Computed values

- scission of CH3NCH2* into CH3NCH* and H* on the (011) face of IrSi terminated by Si (axes b < a < c): r²SCAN+rVV10//rev-vdW-DF2 (remark: not checked against measurements) reaction energy (each species adsorbed separately) -0.41 eV
- Ti(NH)I2* → Ti(HI)NI* on N/Ti-terminated TiN(100): rev-vdW-DF2 (remark: this method puts whole depositions too far uphill) reaction energy (each species adsorbed separately) 2.57 eV
- monoclinic ZrO2(-111), hydroxylated (4.5 bridging OH per nm²), reaction O-H* + HfCl4 → O-HfCl3* + HCl at a full inhibitor layer of bis(dimethylamino)dimethylsilane (bound by SiMe2(NMe2)2 + H* → SiC4H12N* + C2H7N; 2.3 per nm²), 1.33 nm² surface unit cell: rev-vdW-DF2//r²SCAN+rVV10 (remark: not checked against measurements; other bonds change too; the reference layer relaxed to a lower form) reaction energy (from the separated reactants to the separated products) 2.17 eV
- reaction Ti(N(CH3)2)Cl* → TiCl* + N(CH3)2* on Al-terminated Al3Ti(110): RPBE//rev-vdW-DF2 (remark: this method puts whole depositions too far uphill; the program warned about an electronic state) reaction energy (each species adsorbed separately) 0.24 eV
- bare Ru(0001) surface, reaction Ru(cymene)(chd) → C16H21Ru* + H* (by C-H scission; Ru(cymene)(chd) = (1,3-cyclohexadiene)(p-cymene)ruthenium) at a full inhibitor layer of acetylacetone (enol) (bound by Hacac → C5H7O2* + ½ H2; 2.5 per nm²), 1.57 nm² surface unit cell: r²SCAN+rVV10 (remark: not checked against measurements; a spectator ligand has slipped on or left its metal; other bonds change too; the inhibitors move aside, over an unknown barrier) reaction energy (from the separated reactants to the adsorbed products) -0.29 eV
- the reaction Mo(CH3)Cl2* → MoCl2* + CH3* on Mo(110): RPBE//rev-vdW-DF2 (remark: this method puts whole depositions too far uphill) reaction energy (each species adsorbed separately) -1.02 eV
- CH3C(CH2)(CH3)N* → CH3C(CH2)CH3* + N* on the Si-terminated tetragonal MoSi2(112) surface: r²SCAN+rVV10//rev-vdW-DF2 (remark: not checked against measurements; the surface itself rearranges) reaction energy (each species adsorbed separately) 0.17 eV
- organosilica glass (SiCOH) with Si:CH3 = 3:2 (model composition Si27C18O45H54), reaction Si-O + HBr → Si-Br + H-O of one molecule with one Si-O bond, at one Si–O–Si linkage of 127°, 1.65 Å breaking bond selected for a low-energy saddle point, target Si bonded to 3 O and 1 C, leaving O to 2 Si: r²SCAN on r²SCAN+rVV10 geometries (remark: the same calculation in r2SCAN+rVV10 missed its lab check on reaction energies; the glass is a bond-switching model) reaction energy (from the free gas and the empty glass, negative if favourable) 0.35 eV
- otherwise hydrogen-terminated Si(111) surface, reaction CH3* + H* → CH4(g) (recombinative desorption) at two neighbouring top atoms (Si-CH3 and Si-H), 1.15 nm² surface cell: r²SCAN+rVV10 (remark: not checked against measurements; a state with two lone dangling bonds may have a lower, spin-polarized form) reaction energy (to the separated products) 2.13 eV, reaction energy (to the adsorbed products, before desorption) 2.03 eV, desorption energy of the gaseous product 0.10 eV
- the reaction CH3CH(CH3)CH(CH3)CH3* → CH3CH(CH3)C(CH3)CH3* + H* on Al-terminated RuAl(100): r²SCAN+rVV10//rev-vdW-DF2 (remark: not checked against measurements) reaction energy (each species adsorbed separately) 0.57 eV
- ligand dissociation IrO(acac)* → acac* + IrO* on the (211) facet of Ir, acac: acetylacetonate: RPBE//rev-vdW-DF2 (remark: this method puts whole depositions too far uphill) reaction energy (each species adsorbed separately) -1.07 eV
- the reaction CH3NCH* → CH3N* + CH* on Si-terminated CoSi2(111) precovered with 13.5 Si per nm², 1.12 nm² cell: RPBE//rev-vdW-DF2 (remark: not checked against measurements; the surface itself rearranges) reaction energy (each species adsorbed separately) -0.72 eV
- reaction Ni(acac)* → Ni* + acac* on Ni/Si-terminated NiSi(111), acac: acetylacetonate: RPBE//rev-vdW-DF2 (remark: this method puts whole depositions too far uphill) reaction energy (each species adsorbed separately) -0.25 eV
- a-TiO2 (4.1 OH/nm²), reaction O-H* + Ru(acac)3 → O-Ru(acac)2* + Hacac (Ru(acac)3 = tris(acetylacetonato)ruthenium), 1.46 nm² surface unit cell: r²SCAN+rVV10 (remark: not checked against measurements; one patch of a glass that a learned potential made) reaction energy (from the separated reactants to the adsorbed products) -1.32 eV, reaction energy (from the separated reactants to the separated products) 0.54 eV, reaction energy (from the separated reactants to the separated products, with the surface annealed) -0.48 eV, desorption energy of the gaseous product 1.86 eV
- H-loss step CH3CCHCCH2* → CH2CCHCCH2* + H* on the ScSi(010) slab (Sc/Si-terminated, bulk cell edges c < a < b): rev-vdW-DF2 (remark: not checked against measurements) reaction energy (each species adsorbed separately) 0.08 eV
- the reaction AlH(hfac)* → AlH* + hfac* on Al-terminated θ-CuAl2(001), hfac: hexafluoroacetylacetonate: RPBE//rev-vdW-DF2 (remark: this method puts whole depositions too far uphill; the surface itself rearranges) reaction energy (each species adsorbed separately) 0.12 eV
- amorphous MoO3 with 4.1 OH/nm² (model of the native oxide on Mo), reaction [C2H3O2]* + HfCl4 → Cl* + [C2H3O2]HfCl3* at a full inhibitor layer of acetic acid (bound by AcOH + OH* → C2H3O2* + H2O; 4.1 per nm²), 1.46 nm² surface unit cell: ωB97M-V//r²SCAN+rVV10 (remark: not checked against measurements; a surface atom is drawn up, over an unknown barrier; in the adsorbed product the ligand only bridges to the surface; one patch of a glass that a learned potential made; other bonds change too; the reference layer relaxed to a lower form) reaction energy (from the separated reactants to the adsorbed products) -1.00 eV
- amorphous HfO2 with 6.7 OH per nm², reaction HfCl4 → HfCl3* + Cl* at a full inhibitor layer of trimethoxy(phenyl)silane (bound by SiPh(OMe)3 + H* → SiC8H11O2* + CH4O; 2.5 per nm²), 1.19 nm² cell: ωB97M-V//r²SCAN+rVV10 (remark: not checked against measurements; one patch of a glass that a learned potential made) reaction energy (from the separated reactants to the adsorbed products) 0.13 eV
- otherwise adsorbate-free Si0.5Ge0.5(001) 2×1 surface, epitaxially strained to Si (−2.0%), reaction SiH2Cl* → SiH2* + Cl* (decomposition of an adsorbed fragment; the group's Cl moves to a surface Si atom that is three or more bonds from its site, and its Si atom bonds to a surface Ge atom that is two bonds from its site) at the two atoms of one dimer (Si-SiH2Cl and Si-Cl), surface cell area 2.36 nm²: r²SCAN+rVV10 (remark: not checked against measurements; one random arrangement of the alloy; the reference surface relaxed to a lower form) reaction energy (to the product, at the best site found) -0.55 eV
- amorphous SiO2 with 4.1 OH per nm², reaction O-H* + MoCl5 → O-MoCl4* + HCl at a full inhibitor layer of 2,2,6,6-tetramethyl-3,5-heptanedione (enol) (bound by Hthd + OH* → C11H19O2* + H2O; 1.4 per nm²), less one molecule per cell,, 1.45 nm² cell: optB88-vdW//r²SCAN+rVV10 (remark: not checked against measurements; one patch of a glass that a learned potential made; the slab has a lower form) reaction energy (from the separated reactants to the separated products) -0.33 eV
- Al/Ir-terminated IrAl(110): AlH2(N(CH3)2)* -> AlH2* + N(CH3)2*: rev-vdW-DF2 (remark: this method puts whole depositions too far uphill; a bond is so stretched that an adsorbate may be little more than its pieces) reaction energy (each species adsorbed separately) 0.72 eV
- CH3CH(CH3)NCHCNCH(CH3)CH3* → CH3CH(CH3)NCCHNC(CH3)CH3* + H* on Co/Si-terminated CoSi(100): r²SCAN+rVV10//rev-vdW-DF2 (remark: not checked against measurements; the slab's lower magnetic state isn't used) reaction energy (each species adsorbed separately) 0.51 eV
- bare Nb(110) surface, reaction MoCl5 → MoCl4* + Cl* (dissociative adsorption), surface cell area 1.23 nm²: r²SCAN+rVV10 (remark: not checked against measurements; other bonds change too) reaction energy (from the separated reactants to the product) -10.3 eV
- SiH2* → SiH* + H* on Ru/Si-terminated RuSi(110) with the CsCl structure: r²SCAN+rVV10//rev-vdW-DF2 (remark: not checked against measurements) reaction energy (each species adsorbed separately) 0.06 eV